First-principles data

α-Al₂O₃, nitrogen diffusing interstitially, path: the lowest for long-range travel, charge -3 by DFT (r2SCAN) (remark: not checked against measurements) → migration barrier 2.50 eV, migration volume (positive if pressure raises the barrier) 1.8 Å³, slope of the migration barrier with tensile biaxial strain in the (001) plane 0 meV/%, slope of the migration barrier with tensile strain under uniaxial stress along [100] (minimum over orientations) -65 meV/%, slope of the migration barrier with tensile strain under uniaxial stress along [100] (maximum over orientations) 99 meV/%
hcp Co, diffusion of the Cu(Co)-V(Co) complex, path: the lowest for long-range travel by RPBE → migration barrier 0.86 eV
diffusion of the Al vacancy along the coincidence interface of Al3Sc(111) with N-terminated WC-type TaN(0001), matched at 1:4 surface cells, rotated by 0°, TaN strained by -1.6% and -1.6% by DFT-PBEsol (remark: the same calculation in r2SCAN missed its lab check; an idealized interface) → migration barrier (along [10-1]) 1.20 eV, migration barrier (along [-12-1]) 1.20 eV, migration barrier in the easiest direction minus the bulk's 0.21 eV, migration barrier in the easiest direction minus the bulk's, plus the segregation energy -0.43 eV
cubic ZnS, phosphorus diffusing interstitially, path: the lowest for long-range travel, charge -1 by DFT (r2SCAN) (remark: not checked against measurements) → migration barrier 0.82 eV
HfZrO₄ (Pc), palladium diffusing interstitially, an ordered alloy, path: the lowest for long-range travel along one line, charge +2 by DFT-PBEsol (remark: not checked against measurements) → migration barrier 1.99 eV
cubic diamond (C), gold diffusing interstitially, path: the lowest for long-range travel, charge +1 by hybrid DFT (HSE06) → migration barrier 5.21 eV
Mo vacancy on Mo/Si-terminated A15 Mo3Si(211), ideal cut, lowest-energy termination by RPBE (remark: the same calculation in r2SCAN missed its lab check on pure metals' adatoms; this ideal face wouldn't be stable in equilibrium) → migration barrier (across [01-1]) 1.81 eV, activation energy of diffusion, formation plus migration (across [01-1], stoichiometric crystal at 300 °C) 2.31 eV
Ti₃SiC₂ (P6₃/mmc), aluminum diffusion via vacancies, on Si's site, paired with a vacancy of Si by RPBE on r²SCAN geometries (remark: not checked against measurements; activation energies built on it missed their lab check) → migration barrier (within the (001) plane) 1.00 eV, top of the highest hop in which the guest moves (above the lowest guest-vacancy pair) 1.00 eV
adsorbed Si atom on Zr-terminated Zr₂Si(110) (CuAl₂ type), ideal cut, lowest-energy termination by DFT-PBEsol (remark: the same calculation in r2SCAN missed its lab check on pure metals' adatoms; this ideal face wouldn't be stable in equilibrium) → migration barrier (along [001]) 1.12 eV, activation energy of diffusion, formation plus migration (along [001], stoichiometric crystal at 300 °C) 1.39 eV, migration barrier (across [001]) 1.12 eV, activation energy of diffusion, formation plus migration (across [001], stoichiometric crystal at 300 °C) 1.39 eV
4H-SiC, phosphorus diffusing interstitially, path: the lowest for long-range travel within one plane, charge +3 by DFT (r2SCAN) (remark: not checked against measurements) → migration barrier 1.49 eV
silicon adatom on the silicon-terminated (021) face of C49-phase ZrSi₂, top atoms shifted to the lowest form found in the cut's own cell by RPBE (remark: the same calculation in r2SCAN missed its lab check on pure metals' adatoms; uses lower magnetic states in which it wasn't relaxed) → migration barrier (along [100]) 0.35 eV, activation energy of diffusion, formation plus migration (along [100], stoichiometric crystal at 300 °C) 0.56 eV, migration barrier counted from the lowest metastable state on its path (along [100]) 0.26 eV
the Si adatom on Si-terminated C40 NbSi2(10-11), top atoms shifted to the lowest form found in the cut's own cell by DFT (r2SCAN) (remark: this method missed its lab check on pure metals' adatoms; a lower path may exist; this form of the face wouldn't be stable in equilibrium) → migration barrier (across [010]) 0.79 eV